First-principles data

formula	space group	case	functional	remark	result
the reaction SiI2N(C(CH3)(NCH(CH3)2))(CH(CH3)2)* → iPr-amd* + SiI2* on Ni-terminated δ-Ni2Si(100) (axes b < a < c)	-	iPr-amd: N,N'-diisopropylacetamidinate	harmonic transition-state theory on RPBE//rev-vdW-DF2	a bond is so stretched that an adsorbate may be little more than its pieces	base-10 logarithm of the per-site reverse rate constant in s⁻¹ at 300 °C and unit coverages 2.0
isolated slab with 6 metal-atom layers built from bulk ferroelectric Pca21 HfO₂ in the (100) orientation	-	polar axis c, with 1 × (O added as a peroxide) on each face per 25 Å² cell	r2SCAN+rVV10	not checked against measurements	⟨dM–O⟩ for surface μ_2-O 2.00 Å; Bader partial charge averaged over surface oxygen atoms bridging 2 cations -1.24 e; ⟨dM–O⟩ for surface μ_3-O 2.08 Å; Bader partial charge averaged over surface oxygen atoms bridging 3 cations -1.29 e; ⟨dM–O⟩ for surface μ_4-O 2.21 Å; Bader partial charge averaged over surface oxygen atoms bridging 4 cations -1.33 e
amorphous phase of In-Ga-Zn-O with 1:1:4 cation stoichiometry	-	O atom (neighbours Ga at 1.87 Å (which has 4 O), Zn at 2.04 Å (4 O), In at 2.18 Å (5 O), Zn at 2.23 Å (5 O)), defect-free, quenched sample 3, 1 eV broadening, energy scale calibrated to ZnO's measured peak	r2SCAN with a full core hole	not checked against measurements; a learned potential made the glass	σ_peak (O K-edge absorption, 1st of 4 peaks) 1.05 Mb; oxygen K-edge photoabsorption cross section at peak 2 of 4 1.10 Mb; O K-edge XAS peak height (absolute cross section, 3rd of 4 peaks) 0.41 Mb; O K-edge XAS peak cross-section (peak 4 of 4) 0.48 Mb
elementary step cyclo[CH(SiI₃)CHCHCHCH]* → cyclo[CH(SiI₂)CHCHCHCH]* + I* over Si-terminated PtSi(011) (lattice parameters b < a < c)	-	-	harmonic transition-state theory on optB88-vdW//rev-vdW-DF2	the same calculation in rev-vdW-DF2 missed its lab check on barriers	200 °C forward rate constant, log10(k/s⁻¹) 6.6; 300 °C forward rate constant, log10(k/s⁻¹) 7.7; 400 °C forward rate constant, log10(k/s⁻¹) 8.5; base-10 logarithm of the per-site reverse rate constant in s⁻¹ at 300 °C and unit coverages -2.3; base-10 logarithm of the reactive sticking coefficient at 300 °C 0.0
surface reaction Al(N(CH₃)₂)(acac)(ads) → Al(acac)(ads) + N(CH₃)₂(ads) on the Al/Ir termination of IrAl(110)	-	acac: acetylacetonate	RPBE//rev-vdW-DF2	-	energy barrier for the surface reaction from the adsorbed initial state 1.25 eV
a-InGaZnO₄	-	O atom (bonded to 2 In and 1 Ga; 1.52 Å from the defect) at interstitial H (charge +1; as a hydroxyl; nearest metals Ga at 2.5 Å, In at 2.6 Å, In at 2.7 Å, In at 2.9 Å and Ga at 2.9 Å)	DFT-r2SCAN	such values missed their lab check; a learned potential made the glass; includes a lasting rearrangement of the glass	¹⁷O C_Q -2.66 MHz; EFG asymmetry parameter η 0.73
clean α-Al₂O₃(0001) surface	-	ordered monolayer of the alcohol C8H18O (R-OH → RO* + H*, R = octyl, H* on a surface anion), 5.11 molecules per nm², 1 per cell	optB88-vdW on rev-vdW-DF2 geometries	this kind of calculation missed its lab check; such changes were mostly too negative	change in work function after coating, taken as the vacuum-level step with band bending neglected 1.18 eV
adsorbed NH₃ + adsorbed I → adsorbed NH₂ + adsorbed HI on Si-terminated tetragonal MoSi₂(112)	-	-	rev-vdW-DF2	-	N-H bond length in the transition state (breaking bond) 2.56 Å; r(H···I) of the newly forming bond in the transition structure 1.64 Å; magnitude of the TS imaginary frequency with the slab atoms held fixed 215 cm⁻¹; q_ads(TS), net Bader charge -0.76 e; ZPE(TS) − ZPE(reactant state) -0.21 eV
a shorted capacitor of wurtzite AlN (0001) between O-ended IrO2(101) electrodes	-	8 cation planes thick, rutile IrO2 strained to fit the film, single domain	LDA on r2SCAN+rVV10 geometries	not checked against measurements; an electrode reconstructed; an interface reacted	out-of-plane electric field E_film (negative if opposed to the polarization P) -1.9 MV/cm
hafnium disilicide (HfSi₂)	Cmcm	vacancy-mediated Hf self-diffusion jump, 3.66 Å jump with fractional vector -1, 0, 0	LAK + a wind-force scattering model	the same calculation in r2SCAN missed its lab check; another atom leaves its site on the way; its sign is often wrong in transition metals	wind effective charge–resistivity product K for current along the hop direction (negative if the atom is pushed with the electrons) -167 μΩ cm
TiO₂ (amorphous)	-	reaction Ti-O + HF → Ti-F + H-O of one molecule with one Ti-O bond, mean over 3 typical bonds	rev-vdW-DF2 on r2SCAN+rVV10 geometries	the same calculation in r2SCAN+rVV10 missed its lab check on reaction energies; a learned potential made the glass; the search is unsure in glasses with a metal; many such bonds gave no path; at some sites the attacked bond doesn't fully break	reaction energy ΔE referenced to the isolated molecule and the bare glass, negative if favorable 0.21 eV
reaction CuI* + Zn* → ZnI* + Cu* on Cu(111)	-	-	harmonic transition-state theory on r2SCAN+rVV10//rev-vdW-DF2	the same calculation in rev-vdW-DF2 missed its lab check on barriers; no saddle, and the path may rise further	base-10 logarithm of the per-site forward rate constant in s⁻¹ at 200 °C and unit coverages 10.0; base-10 logarithm of the per-site forward rate constant in s⁻¹ at 300 °C and unit coverages 10.6; base-10 logarithm of the per-site forward rate constant in s⁻¹ at 400 °C and unit coverages 11.0; base-10 logarithm of the per-site reverse rate constant in s⁻¹ at 300 °C and unit coverages 13.1
O-covered Mo(110) (0.50 ML, threefold sites, 2×1)	-	surface Mo atom (bonded to H, O and 10 Mo; 1.2 Å below the adsorbate-free surface's top heavy atom) beside reacted H2S (split into SH (on Mo) and H (on Mo)), coverage 0.89 per nm²	r2SCAN+rVV10	other products may be lower	bonded Mo–H distance 1.97 Å; bonded Mo–O distance 2.03 Å; lower end of the Mo–Mo bond-length range 2.60 Å; d_max(Mo–Mo) 3.20 Å
Si(111):H (1 H per top Si)	-	etch step (*Si)GeHF2 + HCl(g) → *SiH + GeHClF2(g) (HCl breaking the last Ge-Si back bond), 1.15 nm² cell	transition-state theory on HSE06-D3(BJ)//r2SCAN+rVV10 with a ωB97M-V cluster correction	r2SCAN+rVV10 missed its lab check on barriers	log10(r/s⁻¹) for barrier crossing per vacant site from the gas at 1 Torr and 25 °C -26.4; log10(r/s⁻¹) for barrier crossing per vacant site from the gas at 1 Torr and 250 °C -14.0; log10(r/s⁻¹) for barrier crossing per vacant site from the gas at 1 Torr and 600 °C -7.3; log₁₀[k(25 °C)/s⁻¹] for reaction from the adsorbed complex -20.9; log₁₀[k(250 °C)/s⁻¹] for reaction from the adsorbed complex -6.9
the gas-phase dissociation SnH2(NH3)⁺ → SnH(NH3)⁺ + H	-	-	ωB97M-V//ωB97X-D3(BJ)	not checked against measurements	ΔE of dissociation at 0 K 1.56 eV
amorphous phase of In-Ga-Zn-O with 4:2:3 cation stoichiometry	-	O atom (bonded to 1 In, 1 Ga and 1 Zn; 3.83 Å from the defect) at an O vacancy holding one H (charge -1; as H on metal; the missing O was bonded to 2 In and 2 Zn; nearest metals Zn at 1.8 Å, Zn at 1.9 Å, In at 2.1 Å, In at 2.5 Å and Zn at 3.6 Å)	DFT-r2SCAN	not checked against measurements; a learned potential made the glass; it may ionize in a larger cell; metals trap two of the electrons, and in HSE06 such forms are almost never as stable as charge +1; without the cell's charged background, about 0.2 eV higher per unit of positive charge; with the core hole its sign may differ	O 1s BE shift (initial state only) vs. mean O BE of the defect-free film -0.28 eV; initial-state O 1s core-level binding energy shift relative to the same atom in the defect-free structure 0.20 eV
Si(CH₃)₃(N(C(CH₃)(NCH₃))(CH₃)) on Co(0001)	-	-	rev-vdW-DF2	this method missed its lab check on binding energies	Gibbs free energy change on adsorption (harmonic) at 200 °C and 10 Pa 0.27 eV; Gibbs free energy change on adsorption (harmonic) at 300 °C and 10 Pa 0.62 eV; Gibbs free energy change on adsorption (harmonic) at 400 °C and 10 Pa 0.96 eV
Q³ α-cristobalite SiO₂(101) surface (4.9 SiOH nm⁻²)	-	band of the symmetric Ru-C stretch of CH bonded to two C and Ru (one mode per cell) at the reacting site after the step O-H* + Ru(EtCp)(dmpd) → O-Ru(EtCp)* + Hdmpd (dmpd = 2,4-dimethylpentadienyl), 1.6 nm² cell	DFT-PBEsol	not checked against measurements; the product may have lower forms; less sure, as it couples to atoms that were held; rough, from few k-points	in-plane infrared intensity Ix + Iy per cell 9.2 km/mol
an adlayer of atomic Cl on Si-terminated Mo3Si(110)	-	1.35 nm² cell	RPBE//rev-vdW-DF2	not checked against measurements; the surface itself rearranges	ΔEf per adsorbate at 10.3 nm^-2 vs. Cl₂(g), mean -1.18 eV; ΔEf per adsorbate at 11.8 nm^-2 vs. Cl₂(g), mean -0.99 eV
gas-phase reaction Si(CH3)2(N(CH3)2)2 + cyclo[CH2SiH2CH2SiH2] → Si(CH3)2(N(CH3)2)(CH2SiH2CH2SiH2N(CH3)2)	-	second reactant: a molecular model of a carbosilane ring of two Si; surface modeled: a low-k organosilicate	PBE0-D3(BJ)//ωB97X-D3(BJ)	not checked against measurements	reaction enthalpy ΔHr (298 K) -85.3 kJ/mol
4H-silicon carbide	P6₃mc	Cᵢ–Nᵢ pair, 4H polytype, charge 0, spin 1/2, about C1 symmetry, nucleus: Si with 4 C at 1.84 to 1.89 Å, 2.75 Å from the atom with the most spin	DFT-HSE06	this charge is never the stable one; the isotropic part lacks core polarization	weakest principal silicon-29 hyperfine coupling -95.0 MHz; ²⁹Si principal hyperfine coupling constant (intermediate in magnitude) -95.8 MHz; ²⁹Si principal hyperfine coupling constant of largest magnitude -117 MHz
gas-phase ion-pair formation e⁻ + CrMe → Cr⁺ + CH3⁻ + e⁻	-	-	r2SCAN-D4//ωB97X-D3(BJ)	not checked against measurements	0 K thermochemical threshold energy 9.32 eV
OH* on N/Ti-terminated TiN(100)	-	1.07 nm² cell	RPBE//rev-vdW-DF2	not checked against measurements	E_form per adsorbate (mean, 0.9 nm⁻², reference states H₂O(g), H₂(g)) -0.67 eV; E_form per adsorbate (mean, 3.7 nm⁻², reference states H₂O(g), H₂(g)) -0.73 eV; E_form per adsorbate (mean, 5.6 nm⁻², reference states H₂O(g), H₂(g)) -0.71 eV; E_form per adsorbate (mean, 7.5 nm⁻², reference states H₂O(g), H₂(g)) -0.69 eV; E_form per adsorbate (mean, 9.3 nm⁻², reference states H₂O(g), H₂(g)) -0.65 eV; E_form per adsorbate (mean, 11.2 nm⁻², reference states H₂O(g), H₂(g)) -0.61 eV
reaction Nb(CH3O)5(g) + 2 SiH3CH3(g) → NbSi2(s) + 5 HCHO(g) + 9/2 H2(g) + 2 CH4(g)	-	-	r2SCAN+rVV10//rev-vdW-DF2	this method missed its lab check, putting depositions too far uphill	ΔE_elec of reaction 7.54 eV; ΔG_rxn (200 °C, each gas at 1 bar) 1.52 eV; ΔG_rxn (300 °C, each gas at 1 bar) 0.47 eV; ΔG_rxn (400 °C, each gas at 1 bar) -0.58 eV